First-principles data

crystal & symmetry & system & method & remark & result \\
\hline
moly disilicide & I4/mmm & As substituting for Si at the (110) stacking fault, with a shift of 1/4[1-11] & DFT (r2SCAN) & - & Bader charge on As at the site closest to the fault plane -0.55 e; nearest-neighbour distance of As at the site closest to the fault plane 2.569 Å; Bader charge of As far from the fault -0.54 e; distance between As and its closest neighboring atom, far from the fault 2.602 Å; V$_{rel}$ (far from the fault) 2.8 Å³ \\
clean GaAs(110) surface & - & surface As atom (bonded to Ga, and to 2 O of the adsorbate; 1.4 Å above the adsorbate-free surface's top heavy atom) beside reacted O3 (split into O2 (on As and Ga) and O (on Ga)), coverage 0.74 per nm² & r²SCAN on r²SCAN+rVV10 geometries & other products may be lower & Bader charge on As in the ground state 0.77 e \\
zinc monoselenide & F$\bar{4}$3m & arsenic replacing selenium at the intrinsic stacking fault on the (111) plane, charge -1 & DFT (r2SCAN) & - & Bader charge on As at the site closest to the fault plane -0.82 e; nearest-neighbour distance of As at the site closest to the fault plane 2.36 Å; Bader charge of As far from the fault -0.81 e; distance between As and its closest neighboring atom, far from the fault 2.356 Å \\